1. HfZrO4 (space group Cmmm), Gd on Zr's site, in the growth that favours it most, with chemical potentials relative to the elements of -7.92 eV for Gd and -9.04 eV for Zr: r2SCAN with HSE06 band edges + a polaron self-interaction correction (remark: the host itself is unstable; the chemical potentials are unsure; the guest's 4f shell is frozen; not checked against measurements) defect formation energy of the 0 charge state for E_F at the valence band edge 2.21 eV
2. cubic boron arsenide, Oᵢ, in the growth that favours it most, with chemical potentials relative to the elements of -4.07 eV for O: r2SCAN with HSE06 band edges (remark: a lower state may be missing; not checked against measurements) defect formation energy of the 0 charge state for E_F at the valence band edge 3.89 eV, formation energy for E_F in the middle of the band gap 3.89 eV
3. rutile titanium dioxide (space group P4₂/mnm, tetragonal), Mo_{Ti}, in the growth that favours it most, with chemical potentials relative to the elements of 0 eV for Mo and -3.62 eV for Ti: r2SCAN with HSE06 band edges (remark: not checked against measurements) defect formation energy of the +2 charge state for E_F at the valence band edge -4.31 eV, defect formation energy of the +1 charge state for E_F at the valence band edge -2.06 eV, defect formation energy of the 0 charge state for E_F at the valence band edge 0.46 eV, defect formation energy of the -1 charge state for E_F at the valence band edge 3.11 eV, formation energy for E_F in the middle of the band gap -0.93 eV
4. wurtzite beryllium oxide, Co_{Be}, in the growth that favours it most, with chemical potentials relative to the elements of 0 eV for Co and -3.52 eV for Be: r2SCAN with HSE06 band edges (remark: not checked against measurements) defect formation energy of the +2 charge state for E_F at the valence band edge -1.52 eV, defect formation energy of the +1 charge state for E_F at the valence band edge -0.94 eV, defect formation energy of the 0 charge state for E_F at the valence band edge 1.40 eV, defect formation energy of the -1 charge state for E_F at the valence band edge 7.84 eV, defect formation energy of the -2 charge state for E_F at the valence band edge 16.38 eV, formation energy for E_F in the middle of the band gap 1.40 eV
5. rutile GeO2 (space group P42/mnm), In on Ge's site, in the growth that favours it most, with chemical potentials relative to the elements of -3.03 eV for In and -3.25 eV for Ge: r2SCAN with HSE06 band edges (remark: not checked against measurements) defect formation energy of the -1 charge state for E_F at the valence band edge 3.62 eV, formation energy for E_F in the middle of the band gap 1.74 eV
6. α-quartz silica, Y_{Si}, in the growth that favours it most, with chemical potentials relative to the elements of -8.58 eV for Y and -6.86 eV for Si: r2SCAN with HSE06 band edges + a polaron self-interaction correction (remark: not converged with the cell's size; not checked against measurements) defect formation energy of the 0 charge state for E_F at the valence band edge 3.68 eV
7. 4H-silicon carbide, Nb_{C}, on the 2a site with 4 Si neighbours at a mean 1.89 Å, with the pure elements as reservoirs: HSE (remark: a hybrid suits this metal reservoir poorly; not checked against measurements) defect formation energy of the -1 charge state for E_F at the valence band edge 11.46 eV
8. wurtzite cadmium sulphide (space group P6₃mc, hexagonal), Naᵢ, in the growth that favours it most, with chemical potentials relative to the elements of -1.24 eV for Na: r2SCAN+rVV10 with HSE06 band edges (remark: a lower state may be missing; not checked against measurements) defect formation energy of the +1 charge state for E_F at the valence band edge -1.30 eV, formation energy for E_F in the middle of the band gap -0.18 eV
9. α-Al2O3 (space group R-3c), Pd on Al's site, in the growth that favours it most, with chemical potentials relative to the elements of -0.09 eV for Pd and -6.62 eV for Al: r2SCAN with HSE06 band edges (remark: not checked against measurements) defect formation energy of the +1 charge state for E_F at the valence band edge -1.22 eV, defect formation energy of the 0 charge state for E_F at the valence band edge 1.99 eV, defect formation energy of the -1 charge state for E_F at the valence band edge 5.89 eV, defect formation energy of the -2 charge state for E_F at the valence band edge 11.93 eV, formation energy for E_F in the middle of the band gap 1.84 eV
10. ZrO2 (space group Pca21), interstitial Ni, in the growth that favours it most, with chemical potentials relative to the elements of 0 eV for Ni: r2SCAN with HSE06 band edges (remark: a lower state may be missing; not checked against measurements) defect formation energy of the -2 charge state for E_F at the valence band edge 12.81 eV, formation energy for E_F in the middle of the band gap 2.56 eV
11. Al₇GaN₈ (space group Cm, monoclinic), As_{Al}, an ordered alloy, on the 2a site with 4 N neighbours at a mean 1.90 Å, in the growth that favours it most, with chemical potentials relative to the elements of -0.64 eV for As and -2.23 eV for Al: r2SCAN with HSE06 band edges (remark: an unsure finite-size correction; not checked against measurements) defect formation energy of the -3 charge state for E_F at the valence band edge 19.73 eV, defect formation energy of the -4 charge state for E_F at the valence band edge 25.32 eV
12. boron carbide (space group Cm, monoclinic), Sn_{C}, on the 2a site with 6 B neighbours at a mean 1.74 Å, in the growth that favours it most, with chemical potentials relative to the elements of 0 eV for Sn and -0.55 eV for C: r2SCAN with HSE06 band edges (remark: not converged with the cell's size; not checked against measurements) defect formation energy of the 0 charge state for E_F at the valence band edge 5.68 eV, defect formation energy of the -1 charge state for E_F at the valence band edge 9.54 eV, defect formation energy of the -2 charge state for E_F at the valence band edge 12.87 eV, formation energy for E_F in the middle of the band gap 5.68 eV